| crystal | system | theory | remark | result |
|---|---|---|---|---|
| gas-phase reaction CoF2 + SiH4 → CoHF + SiH3F | - | CCSD(T)//PBE0-D3(BJ) | not checked against measurements; the program warned about an electronic state | molar enthalpy of reaction, Δ_rH_m, at 298 K -15.8 kJ mol⁻¹ |
| monoclinic zirconia | Cl<sub>O</sub>–N<sub>O</sub> complex, charge +1, spin 1/2, on the O site with 3 Zr at a mean 2.09 Å and the O site with 3 Zr at a mean 2.09 Å, about C1 symmetry, nucleus: Cl with 3 Zr at 2.42 to 2.63 Å and 3 O at 2.65 to 2.71 Å, part of the defect, 2.8 Å from the atom with the most spin | DD-PBE0 on HSE06 geometries | this charge is never the stable one; the isotropic part lacks core polarization | isotropic part of the ³⁵Cl hyperfine interaction -0.19 MHz; anisotropic ³⁵Cl hyperfine parameter b (A∥ = a + 2b) 0.63 MHz |
| silicon vacancy (V_Si) in the vicinity of the Si(001)-Al<sub>2</sub>O<sub>3</sub> interface | 3.0 Å into the Si from interface 2, the lower (001) face of Si against Al2O3, at a site bonded to 4 Si, Fermi level at the VBM of Si, against Si | HSE06 | one site in one model; not checked against measurements | E<sub>f</sub> (q = +2) 4.53 eV; E<sub>f</sub> (q = -1) 4.99 eV |
| Al–Br bond cleavage in surface-bound Al(N(CH<sub>3</sub>)<sub>2</sub>)3Br, giving adsorbed Al(N(CH<sub>3</sub>)<sub>2</sub>)3 and adsorbed Br, on Al-terminated D023 ZrAl<sub>3</sub>(110) | - | rev-vdW-DF2 | - | d<sub>TS</sub>(Al-Br), breaking bond 3.06 Å; transition-state imaginary-mode wavenumber with immobile slab atoms, sign dropped 53 cm^-1; net Bader charge of the adsorbate at the transition state -1.27 e; ΔZPE‡ (forward) -0.05 eV |
| amorphous indium-gallium oxide (2:1 In:Ga) | O atom (of a hydroxyl; neighbours Ga at 1.87 Å (which has 5 O), In at 2.16 Å (6 O); H at 0.994 Å; 0.99 Å from the defect) at interstitial H (charge -1; as a hydroxyl; nearest metals Ga at 2.4 Å, In at 2.6 Å, Ga at 2.8 Å, In at 3.0 Å and In at 3.1 Å) | HSE06 on r2SCAN geometries | such values missed their lab check; a learned potential made the glass; metals trap two of the electrons, and in HSE06 such forms are almost never as stable as charge +1 | ¹⁷O NMR quadrupolar coupling parameter C_Q -5.04 MHz; EFG asymmetry parameter η 0.88 |
| the gas-phase protolysis Ti(CH3)2Cp2 + HI → Ti(CH3)2CpI + CpH | - | PBE0-D3(BJ)//ωB97X-D3(BJ) | the same calculation in ωB97M-V missed its lab check on transition metals' reaction enthalpies | H(products) − H(reactants) at 298 K -17.9 kJ mol⁻¹ |
| amorphous InGaZnO_x (In/Ga/Zn molar ratio 3/2/1) | O atom (bonded to 2 In and 1 Ga; 3.28 Å from the defect) at an O vacancy (charge +2; the missing O was bonded to 2 In, 1 Ga and 1 Zn; nearest metals In at 2.5 Å, Zn at 2.5 Å, In at 2.6 Å, Ga at 3.1 Å and Ga at 3.1 Å) | LAK on r2SCAN geometries | such values missed their lab check; a learned potential made the glass | ¹⁷O NMR quadrupolar coupling parameter C_Q 4.06 MHz |
| rutile (titanium dioxide) | Al<sub>Ti</sub> center, net spin 1 μB at charge 0 and 0 μB at charge -1 | HISS | depends on the cell's size; such values missed their lab check | energy of the effective phonon mode at charge 0, 1D configuration coordinate for the 0/-1 transition 34 meV; Franck–Condon relaxation energy in charge state -1 after a vertical transition from charge state 0 1.64 eV; Huang–Rhys factor for lattice relaxation after the charge-state change 0 → -1, evaluated in charge state -1 42; energy of the effective phonon mode at charge -1, 1D configuration coordinate for the 0/-1 transition 35 meV; spectral width of the emission at T = 0 K (e⁻ capture, initial q = 0) 0.58 eV |
| diffusion of the pair of substitutional Cu and a vacancy on Ni sites along the coincidence interface of NiAl(110) with Si-terminated 3C-SiC(111) | matched at 10:14 surface cells, rotated by 10.9°, SiC strained by 1.4% and -0.6% | r2SCAN | this method missed its lab check; an idealized interface | segregation energy of the defect from the NiAl lattice interior (negative = trapped at the boundary) -0.43 eV |
| product complex of the gas-phase silylation Cu(iPr-amd) + Si2Cl6 → Cu(SiCl3) + SiCl3N(C(CH3)(NCH(CH3)2))(CH(CH3)2) | singlet; iPr-amd: N,N'-diisopropylacetamidinate | r2SCAN-D4//ωB97X-D3(BJ) | not checked against measurements | 298 K enthalpy referenced to the isolated reactants -237.0 kJ mol⁻¹ |
| 4H-SiC(0001) surface whose top silicon atoms each carry one chemisorbed OH | C atom (in C6H18N3Ti; bonded to 3 H and N; one of 6 alike) of the adsorbed product of the step O-H* + Ti(NMe2)4 → O-Ti(NMe2)3* + HNMe2, coverage 1.02 per nm² | r2SCAN on r2SCAN+rVV10 geometries | an idealized termination; the product may have lower forms | Bader charge on C in the ground state 0.39 e; net Bader charge of the core-ionized carbon atom, core-hole charge included -0.76 e; adsorbate Bader electron gain in the core-hole state (overstates charge transfer) 0.12; spread of initial-state C 1s binding-energy shifts over like sites (maximum minus minimum) 0.29 eV |
| SiH<sub>4</sub> adsorbed on Si-terminated Mo<sub>3</sub>Si(110) precovered with 8.9 Cl per nm² | 1.35 nm² cell | RPBE//rev-vdW-DF2 | the same calculation in rev-vdW-DF2 missed its lab check on clean surfaces; it binds differently on the clean surface | coverage-induced change in adsorption energy from the clean surface (positive if weaker) 0.88 eV |
| substitutional F at the O site in amorphous In<sub>2</sub>O<sub>3</sub> | - | DD-PBE0 | a learned potential made the glass; not checked against measurements; the sites that gave a value needn't be typical; some of the neutral vacancies are shallow in r2SCAN, and may ionise in a larger cell | standard deviation over sites of the Fermi level, counted upwards from the conduction band minimum, at which the ion takes two electrons and parts into a neutral O vacancy and a distant ion (charge +1) 0.23 eV |
| pre-reactive complex for the protonolysis reaction Hf(OH)<sub>2</sub>I<sub>2</sub> + H<sub>2</sub>O → Hf(OH)<sub>3</sub>I + HI in the gas phase | singlet | PBE0-D3(BJ)//ωB97X-D3(BJ) | not checked against measurements | 298 K enthalpy referenced to the isolated reactants -63.3 kJ mol⁻¹ |
| amorphous indium-zinc oxide (1:2 In:Zn) | In atom (bonded to 5 O at 2.07 to 2.19 Å), defect-free, quenched sample 3 | LAK on r2SCAN geometries | such values missed their lab check, which had only other elements; a learned potential made the glass | C_Q(¹¹⁵In) 284 MHz |
| clean Cu(110) | ordered monolayer of the amine C18H39N (R-NH2 → RNH2*, R = octadecyl), 3.72 molecules per nm², 1 per cell | rev-vdW-DF2 | - | N<sub>gauche</sub> in the tails 0 per cell; average number of bonds between adsorbate and surface, N<sub>b</sub> 1 per molecule; N(molecule)–Cu(surface) bond length 2.11 Å |